DFT results

Calculations on a (10-12)-oriented Cd3Si5Sr4 surface (P6_3/mmc, #194) with r²SCAN yield a surface energy of 0.81 J/m².

With r²SCAN, we obtain for the (100) surface of Sc2Zr2Co2In5 (P2/m) a surface energy of 1.13 J/m².

With r²SCAN, we obtain for a (001)-oriented Ge2MnPd7 surface (I4/mmm, #139) a surface energy of 1.45 J/m².

With r²SCAN, we obtain for a (013)-oriented GaMg2Pt2 surface (Immm, #71) a surface energy of 1.22 J/m².

With r²SCAN, we obtain for a (114)-oriented Al3Cu13 surface (P4/mmm, #123) a surface energy of 1.50 J/m².

With r²SCAN, we obtain for a (02-21)-oriented LaMg2Ni9 surface (R-3m, #166) a surface energy of 1.77 J/m².

Calculations on a (011)-oriented O2PtRb2 surface (Immm, #71) with r²SCAN yield a surface energy of 0.44 J/m².

With DFT-LDA, we obtain for a (151)-oriented CuGe4Hf2 surface (Cmcm, #63) a surface energy of 1.72 J/m².

With r2SCAN+rVV10, we obtain for a (310)-oriented O2Pb3Se surface (Cmcm, #63) a surface energy of 0.28 J/m².

With r²SCAN, we obtain for a (0001)-oriented AsKSn surface (P6_3mc, #186) a surface energy of 0.44 J/m².

With r²SCAN, we obtain for a (100)-oriented As3GaIn2 surface (I-4m2, #119) a surface energy of 0.60 J/m².

Calculations on a (20-21)-oriented WC-type hafnium monosulfide surface with r²SCAN yield a surface energy of 1.88 J/m².

With r2SCAN+rVV10, we obtain for the (001) surface of Cu3HgTe2 (C2/m) a surface energy of 0.27 J/m².

Calculations on a (100)-oriented AgNa2P surface (Cmcm, #63) with r2SCAN+rVV10 yield a surface energy of 0.52 J/m².

With r²SCAN, we obtain for a (10-10)-oriented Co2Hf3In3 surface (P-62m, #189) a surface energy of 1.54 J/m².

Calculations on a (201)-oriented GaSiTa4 surface (P4/mcc, #124) with r²SCAN yield a surface energy of 2.77 J/m².

Calculations on a (131)-oriented B6Ta4Ti surface (Cmmm, #65) with r²SCAN yield a surface energy of 3.27 J/m².

With r²SCAN, we obtain for the (0001) surface of Zr10In3Bi3 (P-62m) a surface energy of 1.30 J/m².

With r2SCAN+rVV10, we obtain for a (10-14)-oriented KS2Sm surface (R-3m, #166) a surface energy of 0.54 J/m².

Calculations on a (110)-oriented O3SiV surface (C2/c, #15) with r2SCAN+U yield a surface energy of 1.33 J/m².

With r²SCAN, we obtain for a (010)-oriented Ga3N4Y surface (Cm, #8) a surface energy of 1.06 J/m².

With r²SCAN, we obtain for the (013) surface of V5AlC2 (Immm) a surface energy of 2.61 J/m².

With r2SCAN+rVV10, we obtain for the (201) surface of Y2Bi2O (C2/m) a surface energy of 0.75 J/m².

With r²SCAN, we obtain for a (11-1)-oriented CaCoN2Sr surface (C2/m, #12) a surface energy of 0.81 J/m².